Simulation summary

InGaZnO4 (amorphous, low density, 5.24 g/cm³), In atom (bonded to 4 O; 2.68 Å from the defect) at an O vacancy holding two H (charge +2; as one H on metal and a hydroxyl; the missing O was bonded to 2 Ga and 1 Zn; nearest metals Ga at 1.9 Å, Ga at 1.9 Å, Zn at 2.6 Å, In at 3.6 Å and Ga at 3.8 Å) by HSE06 on r2SCAN geometries (remark: such values missed their lab check, which had only other elements; a learned potential made the glass) → ¹¹⁵In quadrupole coupling C_Q (eQV_zz/h) 243 MHz